Simulation summary

Compound & Case & Method & Remark & Result \\
\hline
amorphous indium gallium zinc oxide (In:Ga:Zn = 1:2:1 in atomic ratio) with interstitial hydrogen & realization no. 1 of the 171-atom cell & DD-PBE0 & a learned potential made the glass; not checked against measurements & (+1/-1) CTL below the CBM (minimum-energy site for each charge, hydridic H only at -1) -0.19 eV; (+1/-1) charge transition level below the conduction band minimum, between the most stable site of each charge state -0.13 eV \\
Si(111), with one F on each top Si atom & etch step (*Si)2SiF2 + F(g) → (*Si)SiF3 + *Si• (F• breaking the Si-Si back bond; once the site has reacted with 1 F2), 1.15 nm² cell & HSE06-D3(BJ)//r²SCAN+rVV10 & not checked against measurements; an adsorbed atom starts beneath the surface; the path was followed in a higher electronic state & ΔE$_{rxn}$ (separated reactants → product) -4.09 eV \\